Simulation summary

crystal	symmetry	case	theory	result
NbNiSn	F-43m, no. 216	under an applied pressure of 3 GPa	OFR2	density of states within about 0.2 eV of the Fermi level 1.206 states/eV per atom; mean Fermi velocity 2.310 10⁵ m/s
FeSi	Pm-3m, no. 221	-2% equibiaxial strain in (111)	DFT-HSE06	density of states within about 0.2 eV of the Fermi level 0.065 states/eV per atom; energy relative to the unstrained cell 11.61 meV/atom; mean in-plane stress, positive in tension -9.974 GPa